DFT results

Calculations on an ordered monolayer of the alkyne C14H26 (R-C≡CH → RCC* + ½ H2, R = dodecyl) on bare W(110) (3.54 molecules per nm², 1 per cell) with rev-vdW-DF2 (remark: this kind of calculation missed its lab check; such changes were mostly too negative) yield a ΔΦ of -1.04 eV.

With ωB97M-V/SMD//B3LYP-D4 with 12 explicit outer waters and a learned potential's vibrations, we obtain for the aqueous conversion of [Cu(C2H8N2)(OH)(H2O)2]⁺ (square pyramidal, doublet, ligand bound by 2 amine N) to [Cu(C2H8N2)(OH)(H2O)]⁺ (square planar, doublet, ligand bound by 2 amine N) (balanced by liquid water; ligand, in any protonation state: ethylenediamine) (remark: not checked against measurements; unsure by about 10 kJ/mol) a ΔG°(25 °C) of 5.0 kJ/mol.

Calculations on the gas-phase DEA reaction CFBrI + e⁻ → CBrI⁻ + F with r2SCAN-D4//ωB97X-D3(BJ) (remark: not checked against measurements) yield a thermodynamic threshold energy at 0 K of 2.20 eV.

With rev-vdW-DF2, we obtain for the reaction NH3* + Br* → NH2* + HBr* on Si-terminated TaSi2(10-12) (remark: not checked against measurements) an energy change of the surface reaction, each species adsorbed on its own of 0.86 eV.

Calculations on the unimolecular decomposition of the free CdF2 cation to F + CdF⁺ with ωB97M-V//ωB97X-D3(BJ) (remark: not checked against measurements) yield a dissociation energy (T = 0 K) of 0.51 eV.

With DFT (LDA), we obtain for rutile TiO2 with 1 Mg_Ti and 1 V_O per 8-f.u. cell (lowest arrangement found, stress-free, space group Cm, the ideal rutile cell's axes a ≤ b) (remark: the same calculation in r2SCAN+rVV10 missed its lab check; the cell is polar, so this may be a frozen ferroelectric's response; undoped rutile TiO2 comes out much too soft) an ω_soft (E ∥ a) of 91 cm⁻¹, an ω_soft (E ∥ b) of 91 cm⁻¹, a frequency of the c-polarised soft phonon of 120 cm⁻¹, a relative contribution of the soft mode to the lattice dielectric constant along a of 0.12, a fraction of the b-axis ionic permittivity due to the soft mode of 0.12 and a proportion of the ionic dielectric response along c arising from the soft phonon of 0.12.

Calculations on the reaction Al-N + HF → Al-F + H-N of one molecule with one Al-N bond in non-crystalline AlN (at one 2.04 Å bond picked for a low transition state, with the attacked Al bonded to 4 N, and the leaving N to 4 Al at angles of 87°, 114° and 116° to the bond) with r2SCAN+rVV10 (remark: this method missed its lab check on reaction energies; a learned potential made the glass; the search is unsure in glasses with a metal; the molecule falls apart with no barrier) yield a ΔGr (T = 25 °C, pi = 1 bar for every gas) of -1.28 eV, a ΔGr (T = 400 °C, pi = 1 bar for every gas) of -0.68 eV and a ΔGr (T = 900 °C, pi = 1 bar for every gas) of 0.09 eV.

Calculations on the gas-phase reaction AlH2(iPr-amd) → AlH2(CH3CH(CH3)NC(CH3)NCHCH3) + CH3 (iPr-amd: N,N'-diisopropylacetamidinate) with ωB97M-V//PBE0-D3(BJ) (remark: not checked against measurements; a structure keeps a stray imaginary mode) yield a reaction enthalpy ΔrH at T = 298 K of 325.8 kJ/mol.